Simulation summary

the gas-phase ligand exchange RuOF4 + SiH2I2 → RuOF3I + SiH2FI | ωB97X-D3(BJ) | length of the reacting Ru–F bond in the first reactant 1.83 Å | Mayer bond order of the first reactant's reacting ruthenium–fluorine bond 0.83 | Ru partial charge in the first reactant (Hirshfeld scheme) 1.00 e | second reactant's reacting Si–I bond length 2.41 Å | second-reactant Mayer bond order for the Si–I bond that undergoes reaction 1.18 | Hirshfeld charge of the silicon atom in the second reactant 0.24 e
protolytic elimination of HF from RuH(O)F3 + H2 to form RuH2(O)F2 in the gas phase | ωB97X-D3(BJ) (remark: a species has a lower, rearranged form) | length of the reacting Ru–F bond in the first reactant 1.85 Å | Mayer bond order of the first reactant's reacting ruthenium–fluorine bond 0.79 | Ru partial charge in the first reactant (Hirshfeld scheme) 0.88 e